DFT results

According to PBEsol, rhombohedral SrGeF$_{6}$ (space group R-3) (remark: doubtful) has a softest optical mode frequency at q = 0 (negative if unstable) of 64.65 cm⁻¹. At the PBEsol level, LaAuZn2 (space group R3m) shows a softest optical mode frequency at q = 0 (negative if unstable) of 52.84 cm⁻¹, a 300 K lattice-scattering resistivity in the basal plane of 52.01 uOhm cm, a c-axis electron-phonon resistivity at 300 K of 183.5 uOhm cm, an e-ph coupling constant of 1.229 and a mean free path l$_{e}$ of conduction electrons at 300 K of 2.423 nm. According to PBEsol, tetragonal KSrNb$_{2}$O$_{6}$ (space group P4/mmm) has a softest optical mode frequency at q = 0 (negative if unstable) of 92.33 cm⁻¹, a 300 K lattice-scattering resistivity in the basal plane of 12.61 uOhm cm, a c-axis electron-phonon resistivity at 300 K of 11.62 uOhm cm, an e-ph coupling constant of 0.180 and a mean free path l$_{e}$ of conduction electrons at 300 K of 17.90 nm. At the HISS level, AlB2-type YSi$_{2}$ (uniaxial [1-100] strain of +2.4%) shows a softest optical mode frequency at q = 0 (negative if unstable) of 100.8 cm⁻¹. At the r²SCAN level, cubic MgY$_{3}$N (space group Pm-3m) (under biaxial strain of +1.5% in the (001) plane) shows a softest optical mode frequency at q = 0 (negative if unstable) of 117.2 cm⁻¹. At the r²SCAN level, trigonal Th$_{2}$NAsO (space group P3m1) (+1.5% (0001) biaxial strain, out-of-plane dimension fixed) shows a softest optical mode frequency at q = 0 (negative if unstable) of 86.10 cm⁻¹, a mean electronic dielectric constant ε$_{∞}$ of 8.533 and a mean long-wavelength refractive index of 2.921. At the r²SCAN level, trigonal Ga$_{9}$NAs$_{8}$ (space group P31m) (under biaxial strain of +0.8% in the (10-10) plane) shows a softest optical mode frequency at q = 0 (negative if unstable) of 59.48 cm⁻¹. At the PBEsol level, tetragonal CaAgPtGe$_{2}$ (space group I-4m2) shows a softest optical mode frequency at q = 0 (negative if unstable) of 41.77 cm⁻¹, a 300 K lattice-scattering resistivity in the basal plane of 36.26 uOhm cm, a c-axis electron-phonon resistivity at 300 K of 21.78 uOhm cm, an e-ph coupling constant of 0.739 and a mean free path l$_{e}$ of conduction electrons at 300 K of 4.684 nm. According to PBEsol, NiAs-type NbS (space group P6$_{3}$/mmc) has a softest optical mode frequency at q = 0 (negative if unstable) of 155.3 cm⁻¹. At the HSE06 level, tetragonal AgGaTe$_{2}$ (space group I-42d) (-2.25% [110] uniaxial strain, lateral dimensions fixed) shows a softest optical mode frequency at q = 0 (negative if unstable) of 30.88 cm⁻¹. According to HSE06, rhombohedral Be$_{5}$STe$_{4}$ (space group R3m) (under biaxial strain of +2% in the (10-10) plane) has a softest optical mode frequency at q = 0 (negative if unstable) of 49.70 cm⁻¹. According to GFN1-xTB (tight binding), rock-salt TiC (space group Fm-3m) (uniaxial [001] strain of +1.5%) has a softest optical mode frequency at q = 0 (negative if unstable) of 334.6 cm⁻¹. According to r²SCAN, hexagonal Sc$_{2}$Sn (space group P6$_{3}$/mmc) has a softest optical mode frequency at q = 0 (negative if unstable) of 82.89 cm⁻¹. At the PBEsol level, Ag3Pt5 (space group Amm2) (on the lattice of Ag3Au5) shows a softest optical mode frequency at q = 0 (negative if unstable) of 40.34 cm⁻¹. According to r²SCAN, rhombohedral Ga$_{5}$Al$_{2}$As$_{4}$Sb$_{3}$ (space group R3m) (under biaxial strain of -1.5% in the (10-10) plane) has a softest optical mode frequency at q = 0 (negative if unstable) of 31.47 cm⁻¹. According to r²SCAN, B11 TiAu has a softest optical mode frequency at q = 0 (negative if unstable) of 100.4 cm⁻¹. At the PET-OMAD-S+D3(BJ) (machine-learned potential) level, Zn2Cd3SSe4 (space group Imm2) (+0.75% biaxial strain in the (001) plane) shows a softest optical mode frequency at q = 0 (negative if unstable) of 34.95 cm⁻¹. According to PBEsol, monoclinic YSeO$_{3}$F (space group P2$_{1}$/m) has a softest optical mode frequency at q = 0 (negative if unstable) of 49.62 cm⁻¹. According to PET-OMat-S (machine-learned potential), orthorhombic Pd$_{2}$Cd$_{5}$Cu (space group Cmmm) (remark: doubtful: it relaxed to a cell whose proportions differ from the given one's by over 8%) has a softest optical mode frequency at q = 0 (negative if unstable) of 26.86 cm⁻¹. According to r²SCAN, rhombohedral Ti$_{2}$YS (space group R3m) has a softest optical mode frequency at q = 0 (negative if unstable) of 66.60 cm⁻¹. According to r²SCAN, CdHfN2 (space group R-3m) (+1.6% biaxial strain in the (0001) plane) has a softest optical mode frequency at q = 0 (negative if unstable) of 64.10 cm⁻¹, a mean electronic dielectric constant ε$_{∞}$ of 8.578, a mean long-wavelength refractive index of 2.929 and a refractive index difference n$_{e}$ − n$_{o}$ of -0.233. At the PBEsol level, Ga7As3Sb4 (space group R3m) shows a softest optical mode frequency at q = 0 (negative if unstable) of 27.99 cm⁻¹, an average lattice thermal conductivity at 300 K of 15.23 W/m·K, an in-plane (⊥ c) lattice thermal conductivity at 300 K of 16.98 W/m·K, a lattice contribution to the c-axis thermal conductivity at 300 K of 11.74 W/m·K and a κ$_{l}$,avg (300 K, no isotope scattering) of 15.49 W/m·K. At the r²SCAN+D4 level, rhombohedral In$_{2}$Al$_{3}$As$_{3}$P$_{2}$ (space group R3m) (under biaxial strain of +1% in the (0001) plane) shows a softest optical mode frequency at q = 0 (negative if unstable) of 43.42 cm⁻¹, a mean electronic dielectric constant ε$_{∞}$ of 8.829 and a mean long-wavelength refractive index of 2.971. At the PET-OMat-S (machine-learned potential) level, orthorhombic Cu$_{2}$GeSe$_{3}$ (under biaxial strain of +0.5% in the (010) plane) shows a softest optical mode frequency at q = 0 (negative if unstable) of 53.33 cm⁻¹. At the HSE06 level, tetragonal RuSn$_{2}$ (space group I4/mcm) (+1.6% (100) biaxial strain, out-of-plane dimension fixed) shows a softest optical mode frequency at q = 0 (negative if unstable) of 85.00 cm⁻¹. According to PET-OMat-S (machine-learned potential), Cd3Zn2Se2Te3 (space group Imm2) (-2% biaxial strain in the (010) plane) has a softest optical mode frequency at q = 0 (negative if unstable) of 29.27 cm⁻¹. At the r²SCAN level, α-V$_{2}$O$_{5}$ (space group Pmmn) (under biaxial strain of +1% in the (001) plane) shows a softest optical mode frequency at q = 0 (negative if unstable) of 66.08 cm⁻¹, a mean electronic dielectric constant ε$_{∞}$ of 5.153 and a mean long-wavelength refractive index of 2.270. Measurements on unstrained V2O5 (Pmmn) find an electronic permittivity of 4 and a refractive index of 2.42. At the PBEsol level, orthorhombic Zr$_{2}$MnCo$_{6}$Sn$_{3}$ (space group Immm) shows a softest optical mode frequency at q = 0 (negative if unstable) of 99.12 cm⁻¹. According to optB86b-vdW, cubic Mg$_{2}$YAg (space group F-43m) has a softest optical mode frequency at q = 0 (negative if unstable) of 104.4 cm⁻¹. At the HSE06+D3(BJ) level, rhombohedral C$_{5}$P$_{4}$ (space group R3c) (0.5 GPa) shows a softest optical mode frequency at q = 0 (negative if unstable) of 40.14 cm⁻¹. At the PBEsol level, Rb2AcBiS4 (space group P2/m) (at 6 GPa) shows a softest optical mode frequency at q = 0 (negative if unstable) of 44.68 cm⁻¹, a mean electronic dielectric constant ε$_{∞}$ of 6.120 and a mean long-wavelength refractive index of 2.474. According to r²SCAN, ScZrRuCo (space group F-43m) (remark: doubtful: a missing or small moment may come from starting with too little spin, or none) has a softest optical mode frequency at q = 0 (negative if unstable) of 182.8 cm⁻¹.